Simulation summary

Co1 Hf2 Pt3 Si4 (C222) was studied in DFT (LDA) (remark: doubtful: the smearing may have much effect on the result), where its net magnetization equals 0.02 Bohr magnetons per atom.
Within DFT (PBEsol), Fe3 Ni8 Pt1 (Pmmm) is found to have a net magnetization of 1.17 Bohr magnetons per atom.